{"formula": "S4 Sn2 Ti1", "sg": "Pbam, orthorhombic", "xc": "r2SCAN+rVV10", "net spin moment [μ_B/atom]": 0.00}
{"formula": "Ti5Cu4As4", "sg": "I4/m", "xc": "DFT-r2SCAN", "net spin moment [μ_B/atom]": 0.00}
{"formula": "Cu1 Nb3 Se6", "sg": "P-62m, hexagonal", "xc": "r2SCAN+rVV10", "remark": "the magnetic order is undecided", "net spin moment [μ_B/atom]": 0.06}
{"formula": "Cs2 Te3", "sg": "Fmmm, orthorhombic", "xc": "DFT-PBE", "net spin moment [μ_B/atom]": 0.00}
{"formula": "KMgScF6", "sg": "P4mm", "xc": "DFT-r2SCAN", "net spin moment [μ_B/atom]": 0.00}
{"formula": "LuMoB4", "sg": "P-62m", "xc": "DFT-PBE", "net spin moment [μ_B/atom]": 0.00}
{"formula": "F3 Rb1 Sr1", "sg": "Pnma, orthorhombic", "xc": "DFT-r2SCAN", "net spin moment [μ_B/atom]": 0.00}
{"formula": "Li5NBr2", "sg": "Immm", "xc": "DFT-r2SCAN", "net spin moment [μ_B/atom]": 0.00}
{"formula": "In1 Ni2 Y2", "sg": "Cmmm, orthorhombic", "xc": "DFT-r2SCAN", "net spin moment [μ_B/atom]": 0.00}
{"formula": "F2 Hf1 O3 Te1", "sg": "P-1, triclinic", "xc": "r2SCAN+D4", "net spin moment [μ_B/atom]": 0.00}
{"formula": "Co1 O5 Sr3", "sg": "P-3, trigonal", "xc": "DFT-r2SCAN", "net spin moment [μ_B/atom]": 0.00}
{"formula": "NdZn2", "sg": "Imma", "experiment": "saturation moment per atom = 0.607 μB (KHg2 type)", "xc": "DFT-r2SCAN", "remark": "4f moments left out", "net spin moment [μ_B/atom]": 0.00}
{"formula": "B4 La1 Os4", "sg": "P4_2/n, tetragonal", "xc": "DFT-PBE", "net spin moment [μ_B/atom]": 0.00}
{"formula": "Ni5V2O10F2", "sg": "C2", "xc": "r2SCAN+rVV10", "remark": "the magnetic order is undecided", "net spin moment [μ_B/atom]": 0.11}
{"formula": "Ge1 Mn5 O8", "sg": "C2, monoclinic", "xc": "DFT-r2SCAN", "net spin moment [μ_B/atom]": 0.22}
{"formula": "Rb2MnS2", "sg": "Ibam", "xc": "r2SCAN+rVV10", "net spin moment [μ_B/atom]": 0.00}
{"formula": "Ag1 F3 Mn1", "sg": "Pnma, orthorhombic", "xc": "DFT-r2SCAN", "net spin moment [μ_B/atom]": 0.00}
{"formula": "CeCrO2N", "sg": "Pnma", "xc": "DFT-r2SCAN", "net spin moment [μ_B/atom]": 0.00}
{"formula": "Mg3SiS4I2", "sg": "C2", "xc": "DFT-r2SCAN", "net spin moment [μ_B/atom]": 0.00}
{"formula": "KCuMn2O6", "sg": "C2/m", "xc": "r2SCAN+U", "remark": "the magnetic order is undecided", "net spin moment [μ_B/atom]": 0.40}
{"formula": "PtO2", "sg": "I41/amd", "xc": "HSE06+D3", "net spin moment [μ_B/atom]": 0.00}
{"formula": "Ca2 Co1 Fe1 O6", "sg": "P2_1/c, monoclinic", "xc": "r2SCAN+U", "net spin moment [μ_B/atom]": 0.70}
{"formula": "Ba1 F4 Sr1", "sg": "P4mm, tetragonal", "xc": "r2SCAN+rVV10", "net spin moment [μ_B/atom]": 0.00}
{"formula": "H2 Na1 O4 P1", "sg": "Fdd2, orthorhombic", "xc": "DFT-HSE06", "net spin moment [μ_B/atom]": 0.00}